As monovacancy near the interface of HfO₂-capped, In-terminated InAs(001), 8.1 Å into the InAs from interface 1, the upper cation-terminated (001) face of InAs against HfO2, at a site bonded to 4 In
functional: HSE06
remark: one site in one model; includes a wider rearrangement of the stack; not converged with the cell's size; this method missed its lab check
defect effective U parameter centered on charge state -2: -0.18 eV

interstitial H atom close to the interface between SiO₂ and Si(001) (model no. 2), 1.4 Å into the Si from interface 1, bonded to 2 Si at charge +1, bonded to 1 Si at charge -1
functional: HISS
remark: one site in one model; includes a wider rearrangement of the stack; the same calculation in HSE06 missed its lab check
defect effective U parameter centered on charge state 0: 0.59 eV

O at an interstitial site in amorphous InGaZnO₄ formed by cooling at 270 K/ps, at a site where it rests at charge 0 as a peroxide ion, with O bonded to In at 2.15 Å, In at 2.21 Å, Zn at 2.36 Å, and O bonded to Zn at 1.99 Å, Zn at 2.12 Å
functional: HSE06
remark: a learned potential made the glass; not checked against measurements, and a related check on crystals missed; a single hole may be bound too weakly; one site in one model; a lower form of another sort isn't counted
correlation energy U: -1.05 eV

zinc on the hafnium site near the interface of a-HfO₂ on a-InGaZnO₄, 2.6 Å into the amorphous HfO2 from interface 2, at a site bonded to 6 O
functional: TASK
remark: one site in one model; includes a wider rearrangement of the stack; the same calculation in HSE06 missed its lab check
defect effective U parameter centered on charge state -1: -0.04 eV